First-principles data

| Formula | Symmetry | System | Theory | Remark | Result |
|---|---|---|---|---|---|
| Al4GaB7P12 | Cm | close pair | B3PW91 | - | theoretical width of the largest electronic gap close to E_F 1.529 eV; theoretical energy separation between the highest filled and lowest empty states 1.529 eV |
| Cs2HgF5 | P4/mmm | - | LDA | - | DOS within ~0.4 eV of E_F 0.433 states/eV per atom |
| Rb2AsOF5 | I4mm | - | N12 | - | electron effective mass 0.97 m₀ |
| Be2SnSiP4 | I-4 | point defect Au_Be (site 1 of 2), 1 in 10 | PBE0 | - | theoretical width of the largest electronic gap close to E_F 1.119 eV; theoretical energy separation between the highest filled and lowest empty states 0.000 eV; cell spin magnetic moment 1 μB; maximum site-projected spin moment 0.126 μB |
| CaCdC2O6 | R-3 | - | r²SCAN+rVV10 | - | theoretical width of the largest electronic gap close to E_F 4.298 eV; theoretical energy separation between the highest filled and lowest empty states 4.298 eV |
| Sr-Ca compound Sr5Ca2 | C2/m | (010) face, 8.7 Å film | HSE | - | workfunction 2.61 eV |
| Ba-Pt-In compound BaPt4In6 | P-6m2 | point defect V_In^{0} (12-fold site), 33-atom cell | r²SCAN+SOC | - | DOS within ~0.4 eV of E_F 0.386 states/eV per atom |
| VSiSb | P4/nmm | - | GGA-PBEsol | - | DOS within ~0.4 eV of E_F 0.299 states/eV per atom |
| BeTl2SiTe4 | I-42m | - | LDA | - | hole eff. mass (directional harmonic avg.) 0.509 m₀ |
| La-Ce-Co-Sn compound LaCe5CoSn2 | Amm2 | - | GGA-PBEsol | - | magnetic moment 0.08 μ_B/atom |
| KBr2Cl | Cm | point defect Se_Br (3-fold site), 1 in 16 | GGA-PBEsol | - | lattice parameter a 9.989 Å; b lattice parameter 4.709 Å; unit cell dimension c 6.340 Å; mean separation between the doped site and its nearest neighbour (NN) 2.342 Å; change in cell volume per atom 0.438 % |
| PtCoO2 delafossite | - | - | AM05+U | - | DOS within ~0.4 eV of E_F 0.192 states/eV per atom |
| BaSi2 | P4332 | neutral Si interstitial, 24-atom cell, Si-rich | GGA-PBEsol | - | defect formation enthalpy ΔH_f 2.37 eV |
| Ru2O5 | C2/m | - | MACE-MPA-0 (machine-learned potential) | without LO-TO splitting | highest optical phonon frequency at Γ 675 cm^-1 |
| CsGeBiBr6 | P312 | (11-20) face, 7.3 Å film | WC | - | ionization potential 6.45 eV |
| lead cadmium telluride Pb6CdTe7 | I4/mmm | point defect V_Te^{0} (site 2 of 4), 28-atom cell | mBEEF | - | theoretical energy separation between the highest filled and lowest empty states 0.031 eV |
| La-Ni-Ga compound LaNi2Ga | R-3m | point defect Co_Ni, 1 in 16 | SevenNet-0 (machine-learned potential) | - | substitutional energy 0.48 eV |
| In3Ga2P2As3 | Cm | (010) face, 6.2 Å film | r²SCAN | - | electron affinity χ 4.58 eV |
| Sc-Rh-Pd compound Sc2RhPd | Immm | - | HSE | - | theoretical band-gap energy 0.00 eV |
| strontium orthostannate | P4_2/ncm | - | r²SCAN+D3(BJ) | - | heat of formation -2.71 eV/atom |
| L12 NbRu3 | Pm-3m | - | optB86b-vdW | - | DOS within ~0.4 eV of E_F 1.116 states/eV per atom |
| lanthanum indium bismuth selenide LaIn2BiSe4 | P2/m | point defect V_In^{0} (site 2 of 2), 32-atom cell | TASK | - | theoretical width of the largest electronic gap close to E_F 0.928 eV; theoretical energy separation between the highest filled and lowest empty states 0.000 eV |
| wolframite-type nickel molybdate | - | point defect Ca_Mo, 1 in 4 | r²SCAN | not the ground state | cell spin magnetic moment 4 μB; maximum site-projected spin moment 0.995 μB |
| Ti-Pt-Au-Cu compound TiPtAuCu | I-4m2 | point defect V_Au^{0}, 32-atom cell | HISS | - | DOS within ~0.4 eV of E_F 0.303 states/eV per atom |